DFT results

r2SCAN meta-GGA predicts that TlYCa (space group P6_3/mmc) has a K_0 of 46 GPa.
r2SCAN meta-GGA gives Cr2Sr3S6 (space group R-3c) a K_0 of 63 GPa.
r2SCAN+U predicts that Ruddlesden-Popper Ni2K3F7 has a K_0 of 64 GPa.
r2SCAN meta-GGA predicts that Ca3MgO (space group Pm-3m) has a K_0 of 44 GPa.
r2SCAN meta-GGA gives Sr3PrMn2O8 (space group Amm2) a K_0 of 145 GPa.
r2SCAN meta-GGA gives barium gallate (space group P6_3) a K_0 of 79 GPa.
r2SCAN meta-GGA gives CeCs2O3 (space group Cmc2_1) a K_0 of 37 GPa.
r2SCAN+U predicts that ferrous pyrophosphate (space group P2_1/c) has a K_0 of 121 GPa.